First-principles data

r2SCAN run on SrTiO3 (Pm-3m), cubic perovskite-type, shear loading on the (110)[001] system, other σ_ij = 0 (remark: in r2SCAN the structure is unstable, or nearly so, even before it's strained) finished: distance between the Sr-O neighbours that the load stretches most (at 0% shear strain) = 2.762 Å, distance between the Sr-O neighbours that the load stretches most (at 1.4% shear strain) = 2.763 Å, distance between the Sr-O neighbours that the load stretches most (at 3.5% shear strain) = 2.765 Å, distance between the Sr-O neighbours that the load stretches most (at 7% shear strain) = 2.774 Å, distance between the Sr-O neighbours that the load stretches most (at 10.5% shear strain) = 2.789 Å, distance between the Sr-O neighbours that the load stretches most (at 14% shear strain) = 2.811 Å
LC-ωPBE + transition-state theory with a kT/h prefactor run on C dangling bond (backed by three Si, a C adatom on the hollow site) near the interface of SiO2 on the polar faces of 4H-SiC (model 4), 0.5 Å into the amorphous SiO2 from interface 1, the Si face, (0001), of 4H-SiC against SiO2, total charge 0, reaction: C• + H2 → C-H + H (remark: one path at one site in one model; the released atom ends up bonded, not free; the same calculation in HSE06 missed its lab check) finished: log10 of the zero-point-corrected forward rate per second (at 125 °C) = 7.3, log10 of the zero-point-corrected forward rate per second (at 400 °C) = 9.8, log10 of the zero-point-corrected reverse rate per second (at 125 °C) = -23.5, log10 of the zero-point-corrected reverse rate per second (at 400 °C) = -8.4
ωB97M-V//ωB97X-D3(BJ) run on gas-phase dissociation GeMe3(OSiH3) → GeMe3 + SiH3O (remark: not checked against measurements) finished: bond dissociation energy at 0 K = 4.79 eV
HSE06 run on an interstitial O2 molecule in amorphous In-Ga oxide (In:Ga = 1:2), at a site beside a void where it rests at charge 0 as a triplet O2 molecule, with O bonded to no metal, and O bonded to no metal (remark: a learned potential made the glass; not checked against measurements, and a related check on crystals missed; one site in one model) finished: transition level below conduction band (0/-2) = 0.95 eV, transition level below conduction band (0/-1) = 1.12 eV, transition level below conduction band (-1/-2) = 0.78 eV
rev-vdW-DF2 run on HNEtMe adsorbed on bare Rh(111), undissociated, 1.01 molecules/nm² (remark: the same calculation in r2SCAN+rVV10 missed its lab check) finished: adsorption energy (negative if bound) = -1.43 eV
r2SCAN with HSE06 band edges run on alpha-CaF2, indium-for-calcium substitution (remark: an unsure finite-size correction; the host's gap may be too narrow; this method missed its lab check) finished: transition level above valence band (-1/-3) = 9.14 eV, transition level below conduction band (-1/-3) = 0.31 eV
ωB97M-V//r2SCAN+rVV10 run on hydroxylated m-ZrO2(-111) with 4.5 bridging OH/nm², H2 adsorbed on a full inhibitor layer of butanethiol (bound by BuSH + OH* → C4H9S* + H2O; 3.0 per nm²), 1.33 nm² supercell (remark: r2SCAN+rVV10 missed its lab check on layers' densities and losses; the reference surface relaxed to a lower form) finished: molecular adsorption energy (negative if bound) = -0.13 eV
r2SCAN+rVV10 run on amorphous Si3N4 surface terminated with 4.3 NH2 and 4.3 NH per nm², etch step (*N)2(*NH)Si(NH2) + HF(g) + HF(g) → (*N)(*NH)SiF(NH2) + *NH + HF(g) (HF breaking the Si-N back bond (to *N), with a second HF as the proton's relay), initial coordination shell of the reacting Si: 4 N at 1.71, 1.71, 1.81 and 1.85 Å, scissile bond 1.81 Å, supercell area 1.16 nm² (remark: this method missed its lab check on barriers; a higher saddle may lie on the way; its edge-sharing tetrahedra may be unusually reactive; one patch of a glass that a learned potential made; one site of one small amorphous model; the surface is metastable, as it has a lower form) finished: transition-state energy (relative to the separated reactants) = -0.32 eV, reverse barrier (from the adsorbed products) = 1.49 eV
PBEsol run on tetragonal (P42/nmc) ZrO2 with uncompensated O vacancies on 1.56% of the O sites, constrained to polar-phase (001) (ε_biaxial = 0%), own most stable orientation, Zr32O63 per cell (remark: not checked against measurements) finished: mean optical permittivity = 5.78
HSE06 run on monoclinic HfO2 (P2_1/c), magnesium-for-hafnium substitution, charge -1, spin 1/2, about C1 symmetry, nucleus: O with 3 Hf at 2.03 to 2.16 Å, 2.82 Å from the atom with the most spin (remark: this charge is never the stable one) finished: principal ¹⁷O hyperfine value (smallest in size) = -0.08 MHz, principal ¹⁷O hyperfine value (middle in size) = 0.27 MHz, principal ¹⁷O hyperfine value (largest in size) = -19.4 MHz, core-polarization part of the isotropic ¹⁷O hyperfine coupling = 5.36 MHz
ωB97X-D3(BJ) run on gaseous TiCl3(acac)⁺, doublet, cation of: (acetylacetonato)trichlorotitanium finished: Ti-Cl distance (center to ligand) = 2.142 Å, shortest Ti-O distance (center to ligand) = 2.059 Å, longest Ti-O distance (center to ligand) = 2.170 Å, smallest Cl-Ti-Cl angle = 102 degrees, largest Cl-Ti-Cl angle = 114 degrees, smallest Cl-Ti-O angle = 86 degrees
HSE06 run on cuprite Cu2O, silicon interstitial finished: distance from the Si atom to its nearest neighbour, O (charge +2) = 1.65 Å, distance from the Si atom to its nearest neighbour, O (charge +1) = 1.67 Å, distance from the Si atom to its nearest neighbour, O (charge 0) = 1.63 Å, distance from the Si atom to its nearest neighbour, O (charge -1) = 1.67 Å
HSE06 run on P_In defect near the interface between HfO2 and In-terminated InP(001), 3.6 Å into the InP from interface 1, the upper cation-terminated (001) face of InP against HfO2, at a site bonded to 4 P (remark: one site in one model; a metastable level; includes a wider rearrangement of the stack; its depth differs with its charge; this method missed its lab check) finished: transition level above valence band of InP (+2/+1) = 1.21 eV, transition level below conduction band of InP (+2/+1) = 0.11 eV, transition level above valence band of amorphous HfO2 (+2/+1) = 2.99 eV, transition level below conduction band of amorphous HfO2 (+2/+1) = 2.56 eV, transition level above valence band of InP (+1/0) = 1.06 eV, transition level below conduction band of InP (+1/0) = 0.26 eV
LDA on r2SCAN geometries run on NiGa (Pm-3m), slip by 1/2[1-11] on the (110) plane (remark: not checked against measurements; the energy rises all the way to the end) finished: unstable stacking fault energy (relaxed only along the normal) = 556 mJ/m²
ωB97X-D3(BJ) run on the transition state of the gas-phase insertion RhCl(PF3)2 + SiH2 → Rh(SiH2Cl)(PF3)2, singlet path finished: magnitude of the imaginary frequency = 68 cm-1, Rh-H distance (shorter additional bond between the two reactants) = 1.69 Å, Rh-H Mayer bond order (shorter additional bond between the two reactants) = 0.47, Rh-H distance (longer additional bond between the two reactants) = 1.88 Å, Rh-H Mayer bond order (longer additional bond between the two reactants) = 0.28, total Hirshfeld charge on the first reactant's atoms = 0.01 e
optB88-vdW//r2SCAN+rVV10 run on clean tungsten (110) surface, reaction Hf(NMe2)4 → C8H23HfN4* + H* (by C-H scission; Hf(NMe2)4 = tetrakis(dimethylamido)hafnium) at a full inhibitor layer of (dimethylamino)trimethylsilane (bound by SiMe3(NMe2) → SiC5H14N* + ½ H2; 2.0 per nm²), less one molecule per cell,, 1.48 nm² supercell (remark: not checked against measurements; an unconfirmed saddle) finished: transition-state energy (relative to the separated reactants) = -1.52 eV, activation barrier (from the adsorbed state) = 0.34 eV, shift of the transition-state energy by the inhibitor (inhibited less uninhibited surface, each at its best site) = 1.40 eV